PrCoB [P4/nmm], (100) surface
functional: r2SCAN meta-GGA
remark: on (100), with the saddle 0.46 eV below the gas
energy barrier for dissociating gaseous NH$_{3}$ on the surface (r²SCAN): 0.00 eV

orthorhombic HoNbB$_{4}$(211) surface [Pbam, No. 55]
functional: r2SCAN meta-GGA
remark: on (211), with the saddle 0.56 eV below the gas
energy barrier for dissociating gaseous NH$_{3}$ on the surface (r²SCAN): 0.00 eV

Zr6Cu7Zn16 [Fm-3m], (111) surface
functional: r2SCAN meta-GGA
remark: on the ZrZn side of (111), with the saddle 0.56 eV below the gas
energy barrier for dissociating gaseous NH$_{3}$ on the surface (r²SCAN): 0.00 eV

orthorhombic La$_{3}$ZnO(101) surface [Imma, No. 74]
functional: r2SCAN meta-GGA
remark: on the La side of (101), with the saddle 0.09 eV below the gas
energy barrier for dissociating gaseous NH$_{3}$ on the surface (r²SCAN): 0.00 eV

orthorhombic ScTi$_{2}$N$_{2}$(103) surface [Immm, No. 71]
functional: r2SCAN meta-GGA
remark: on (103), with the saddle 0.06 eV below the gas
energy barrier for dissociating gaseous NH$_{3}$ on the surface (r²SCAN): 0.00 eV

orthorhombic CaSmGa(210) surface [Pnma, No. 62]
functional: r2SCAN meta-GGA
remark: on (210), with the saddle 0.35 eV below the gas
energy barrier for dissociating gaseous NH$_{3}$ on the surface (r²SCAN): 0.00 eV

B31 NiSi(011) surface
functional: r2SCAN meta-GGA
remark: on (011), with the saddle 0.15 eV below the gas
energy barrier for dissociating gaseous NH$_{3}$ on the surface (r²SCAN): 0.00 eV

monoclinic Ba$_{2}$AlGe$_{2}$(001) surface [C2/m, No. 12]
functional: r2SCAN meta-GGA
remark: on (001), N next to Ba, H to Ba and Ge
energy barrier for dissociating gaseous NH$_{3}$ on the surface (r²SCAN): 0.36 eV
r2SCAN activation energy for dissociation of adsorbed NH$_{3}$: 0.95 eV
E$_{TS}$(NH$_{3}$ dissociation, r²SCAN): 0.355 eV
r2SCAN energy of NH$_{3}$ fragments coadsorbed on neighboring sites: -1.03 eV

C15 HfNi$_{2}$(100) surface
functional: r2SCAN meta-GGA
remark: on (100), with the saddle 0.68 eV below the gas
energy barrier for dissociating gaseous NH$_{3}$ on the surface (r²SCAN): 0.00 eV

Sc5S7 [C2/m], (31-1) surface
functional: r2SCAN meta-GGA
remark: on (31−1), N next to Sc, H to S
energy barrier for dissociating gaseous NH$_{3}$ on the surface (r²SCAN): 0.69 eV
r2SCAN activation energy for dissociation of adsorbed NH$_{3}$: 1.85 eV
E$_{TS}$(NH$_{3}$ dissociation, r²SCAN): 0.685 eV
r2SCAN energy of NH$_{3}$ fragments coadsorbed on neighboring sites: 0.46 eV

hexagonal Y$_{2}$InSe(10$\bar{1}$0) surface [P6$_{3}$/mmc, No. 194]
functional: r2SCAN meta-GGA
remark: on (10−10), with the saddle 0.16 eV below the gas
energy barrier for dissociating gaseous NH$_{3}$ on the surface (r²SCAN): 0.00 eV

Y3Ni4P4 [Immm], (121) surface
functional: r2SCAN meta-GGA
remark: on (121), N next to Y, H to Ni and Y
energy barrier for dissociating gaseous NH$_{3}$ on the surface (r²SCAN): 0.11 eV
r2SCAN activation energy for dissociation of adsorbed NH$_{3}$: 1.16 eV
E$_{TS}$(NH$_{3}$ dissociation, r²SCAN): 0.115 eV
r2SCAN energy of NH$_{3}$ fragments coadsorbed on neighboring sites: -0.40 eV

La4Zn3Bi8 [I-42m], (101) surface
functional: r2SCAN meta-GGA
remark: on (101), N next to La, H to La and Zn
energy barrier for dissociating gaseous NH$_{3}$ on the surface (r²SCAN): 0.04 eV
r2SCAN energy of NH$_{3}$ fragments coadsorbed on neighboring sites: -0.83 eV
E$_{TS}$(NH$_{3}$ dissociation, r²SCAN): 0.038 eV

orthorhombic Mg$_{2}$MnGa$_{3}$(112) surface [Cmcm, No. 63]
functional: r2SCAN meta-GGA
remark: on (112), N next to Mg, H to Ga and Mn
energy barrier for dissociating gaseous NH$_{3}$ on the surface (r²SCAN): 0.20 eV
r2SCAN activation energy for dissociation of adsorbed NH$_{3}$: 1.21 eV
E$_{TS}$(NH$_{3}$ dissociation, r²SCAN): 0.199 eV

orthorhombic Zr$_{2}$Zn$_{3}$Al(111) surface [Pmm2, No. 25]
functional: r2SCAN meta-GGA
remark: on the ZnAl side of (111), with the saddle 0.35 eV below the gas
energy barrier for dissociating gaseous NH$_{3}$ on the surface (r²SCAN): 0.00 eV

tetragonal Sc$_{4}$As$_{2}$O(001) surface [I4/mmm, No. 139]
functional: r2SCAN meta-GGA
remark: on (001), next to Sc
energy barrier for dissociating gaseous NH$_{3}$ on the surface (r²SCAN): 0.19 eV
r2SCAN activation energy for dissociation of adsorbed NH$_{3}$: 1.29 eV
E$_{TS}$(NH$_{3}$ dissociation, r²SCAN): 0.194 eV